Computed values

H2 on Ir(111) in the presence of preadsorbed EtCp (1.2 ligands/nm²), slab area 1.61 × 10⁻¹⁴ cm² per cell; r2SCAN+rVV10//rev-vdW-DF2 (remark: the same calculation in rev-vdW-DF2 missed its lab check on clean surfaces); chemisorption or physisorption energy (negative if bound): -0.09 eV
MoO2Cl2 adsorbed on Mo(110), with half a layer of O in threefold hollows (2×1), coverage 0.89 per nm², intact; vdW-DF2 (remark: not checked against measurements; partly dissociated, with a bond stretched by over 18%); E_slab+ads − E_slab − E_ads,free: -1.59 eV
benzene adsorbed on Si(100)-(2×1), with one Cl on each dimer atom, associative (non-dissociative) adsorption at 0.85 nm⁻²; rev-vdW-DF2//r2SCAN+rVV10 (remark: not checked against measurements); E_slab+ads − E_slab − E_ads,free: -0.26 eV
HfCl4 on aminated monoclinic HfO2(001) bearing 3.8 nm⁻² bridging NH2 and 3.8 nm⁻² bridging OH, associative (non-dissociative) adsorption at 0.95 nm⁻²; RPA+rSE@PBEsol//r2SCAN+rVV10 (remark: not checked against measurements; the surface is metastable, as it has a lower form); E_slab+ads − E_slab − E_ads,free: -2.46 eV
HexSH adsorbed on β-Si3N4(0001) with 6.0 F and 6.0 NH per nm², associative (non-dissociative) adsorption at 0.67 nm⁻²; RPBE-D3//r2SCAN+rVV10 (remark: not checked against measurements); E_slab+ads − E_slab − E_ads,free: -0.61 eV
trisilylamine adsorbed on bare θ-TaN(0001), ending in Ta, associative (non-dissociative) adsorption at 1.12 nm⁻²; r2SCAN+rVV10 (remark: this method missed its lab check; the surface is metastable, as it has a lower form; at best metastable, as a reacted form is lower in r2SCAN+rVV10); E_slab+ads − E_slab − E_ads,free: -7.96 eV
Ru(PF3)5 adsorbed on I-precovered Ru(0001) with 2.5 I atoms per nm², slab area 1.59 × 10⁻¹⁴ cm² per cell; optB88-vdW//rev-vdW-DF2 (remark: the same calculation in rev-vdW-DF2 missed its lab check on clean surfaces; the layer has a lower arrangement that the search missed; the search may have missed a lower arrangement of the layer); chemisorption or physisorption energy (negative if bound): -0.97 eV; change in adsorption energy relative to the clean surface (positive = weaker binding): -0.23 eV
SiMe3(NHSiMe3) adsorbed on hydroxylated anatase TiO2(001), with 4.7 terminal OH per nm², associative (non-dissociative) adsorption at 0.78 nm⁻²; ωB97M-V//r2SCAN+rVV10 (remark: not checked against measurements; the real surface's reconstruction is left out); E_slab+ads − E_slab − E_ads,free: -0.95 eV
CH3 on the Si-terminated (110) surface of Mo5Si3; rev-vdW-DF2 (remark: this method missed its lab check); chemisorption or physisorption energy (negative if bound): -2.36 eV; formation energy referenced to gas-phase CH4 and H2: 0.10 eV
W(NtBu)2(NMe2)2 adsorbed on α-quartz SiO2(0001) with 9.7 geminal silanols per nm², associative (non-dissociative) adsorption at 0.70 nm⁻²; rev-vdW-DF2//r2SCAN+rVV10 (remark: the same calculation in r2SCAN+rVV10 missed its lab check; at best metastable, as a reacted form is lower in r2SCAN+rVV10); E_slab+ads − E_slab − E_ads,free: -0.70 eV
1,3-diisopropyltriazene adsorbed on hydroxylated α-Al2O3(0001), with 15.3 bridging OH per nm², associative (non-dissociative) adsorption at 0.73 nm⁻²; ωB97M-V//r2SCAN+rVV10 (remark: not checked against measurements); E_slab+ads − E_slab − E_ads,free: -1.13 eV
H2O/β-Ga2O3(010) (clean surface), associative (non-dissociative) adsorption at 0.73 nm⁻²; ωB97M-V//r2SCAN+rVV10 (remark: the surface is metastable, as it has a lower form); E_slab+ads − E_slab − E_ads,free: -1.65 eV